DFT results

[MACE-MPA-0+D3(BJ) (machine-learned potential)] tantalum tungsten oxide Ta₂W₂O₁₁ (R3̄m): elastic modulus C11 = 132.8 GPa, elastic modulus C12 = 72.40 GPa, elastic modulus C13 = 25.64 GPa, elastic modulus C33 = 32.55 GPa, elastic modulus C44 = 0.05 GPa
[r2SCAN] Ta-Nb-Sn compound Ta₂NbSn₂ (P4/mbm) (remark: without LO-TO splitting): highest optical phonon frequency at Γ = 248 1/cm
[PBEsol] LaFe2Si2 (I4/mmm) (remark: without LO-TO splitting): highest optical phonon frequency at Γ = 426 1/cm
[SevenNet-l3i5 (machine-learned potential)] TiSr₂O₃F₂ (P4/nmm): formation energy per atom = -3.40 eV/atom
[LAK] W-Pt-Cu compound WPtCu (P4/nmm): D(E) averaged from about 0.2 eV below to about 0.2 eV above EF = 0.417 states/eV per atom
[LDA] scandium indium gallium nitride Sc₂In₃Ga₃N₈ (P3m1): effective mass of electrons = 0.17 mₑ
[HSE06+D3] Hf2SnS6 (P-3m1), at 1 GPa: theoretical bandgap = 1.84 eV
[r²SCAN+SOC] sodium bromide NaBr₃ (P1̄) (remark: doubtful): harmonic mean of the directional hole effective masses = 2.357 mₑ
[MS-B86bl] BaAuZnIn (R3m): D(E) averaged from about 0.2 eV below to about 0.2 eV above EF = 0.745 states/eV per atom, average Fermi velocity = 3.859 10⁵ m/s
[r²SCAN-L] Rh-Ru compound Rh₂Ru (Immm) (remark: doubtful: it includes the strain energy of another functional's geometry): formation energy per atom = 0.02 eV/atom
[PBEsol] magnesium mercury zinc telluride MgHgZnTe₃ (P2): volume = 28.3 Å3/atom
[r2SCAN] Ca-Y-Cu compound CaYCu₄ (F4̄3m): formation energy per atom = -0.10 eV/atom